Calculated properties

## Mn2Au3Al3 (P63/mcm)
r2SCAN results
mean Bader charge (Mn): 0.80 e
mean Bader charge (Au): -2.32 e
mean Bader charge (Al): 1.79 e

## PtPdLa2Ge4 (Amm2, No. 38)
r2SCAN results
mean Bader charge (La): 1.58 e
mean Bader charge (Pd): -0.84 e
mean Bader charge (Pt): -1.26 e
mean Bader charge (Ge): -0.26 e

## TiPbO3 (Imma, No. 74)
r2SCAN results
mean Bader charge (Pb): 1.45 e
mean Bader charge (Ti): 2.35 e
mean Bader charge (O): -1.26 e

## MnMg3N3 (P63/mmc, No. 194)
r2SCAN results
mean Bader charge (Mg): 1.69 e
mean Bader charge (Mn): 0.72 e
mean Bader charge (N): -1.93 e

## AlRh7 (Fm-3m, No. 225)
r2SCAN results
mean Bader charge (Rh): -0.30 e
mean Bader charge (Al): 2.08 e

## TiP2O7 (Pa-3, No. 205)
r2SCAN results
mean Bader charge (Ti): 2.51 e
mean Bader charge (P): 3.94 e
mean Bader charge (O): -1.48 e

## Cu6MgCa12 (Im-3, No. 204)
r2SCAN results
mean Bader charge (Ca): 1.16 e
mean Bader charge (Mg): -3.07 e
mean Bader charge (Cu): -1.82 e

## Ga2AgRhLa (P4/nmm, No. 129)
r2SCAN results
mean Bader charge (La): 1.61 e
mean Bader charge (Rh): -0.86 e
mean Bader charge (Ag): -0.83 e
mean Bader charge (Ga): 0.04 e